First-principles data

Calculations on rhombohedral ordered Cd0.5Zn1.5SiO4 (R-3m, rhombohedral) with HSE06+BSE yield a n at 589 nm including e–h interaction of 1.922.

With G0W0+BSE, we obtain for tetragonal ordered BaZr0.5Hf0.5O3 (P4/mmm, tetragonal) a n at 589 nm including e–h interaction of 2.149.

With HSE06+BSE, we obtain for tetragonal ordered Mg0.5Zn0.5O (P4/mmm, tetragonal) (-1.5% uniaxial strain along [110]) a n at 589 nm including e–h interaction of 2.030.

Calculations on tetragonal ordered ZnS0.8Te0.2 (I-4, tetragonal) with HSE06+BSE yield a n at 589 nm including e–h interaction of 2.770.

Calculations on tetragonal ordered Sr0.5Ca0.5O (P4/mmm, tetragonal) (at 4 GPa) with HSE06+BSE yield a n at 589 nm including e–h interaction of 2.041.

Calculations on hexagonal AlCOSc (P6_3mc, hexagonal) (+0.8% uniaxial strain along [1-100]) with HSE06+BSE yield a n at 589 nm including e–h interaction of 3.019.

Calculations on hexagonal KO2Sc (P6_3/mmc, hexagonal) (on the lattice of RbScO2) with HSE06+BSE yield a n at 589 nm including e–h interaction of 2.035.

Calculations on YK2BiSeS3 (Pm) (on the lattice of YTl2BiSeS3) with HSE06+BSE yield a n at 589 nm including e–h interaction of 2.921.

Calculations on monoclinic Bi2FInO4 (C2/m, monoclinic) with HSE06+BSE yield a n at 589 nm including e–h interaction of 2.517.

With G0W0+BSE, we obtain for LiAlSe2 (I-42d) a n at 589 nm including e–h interaction of 2.334.

Calculations on orthorhombic ordered Ge0.5Si0.5O2 (Cmmm, orthorhombic) (+2% biaxial strain in the (001) plane, other dimensions held) with HSE06+BSE yield a n at 589 nm including e–h interaction of 1.979.

With HSE06+BSE, we obtain for rhombohedral ordered Mg0.5Hg0.5S (R-3m, rhombohedral) (+1% biaxial strain in the (0001) plane, other dimensions held) a n at 589 nm including e–h interaction of 2.692.